1. amorphous InGaZnO4 of low density (5.24 g/cm³), Zn atom (bonded to 5 O; to 4 O without the defect; 2.46 Å from the defect) at interstitial H (charge -1; as a hydroxyl; nearest metals Ga at 2.4 Å, Zn at 2.5 Å, Zn at 2.5 Å, In at 2.6 Å and In at 3.1 Å): LAK on r2SCAN geometries (remark: such values missed their lab check; a learned potential made the glass; metals trap two of the electrons, and in HSE06 such forms are almost never as stable as charge +1; includes a lasting rearrangement of the glass) ⁶⁷Zn quadrupole coupling C_Q (eQV_zz/h) 34.3 MHz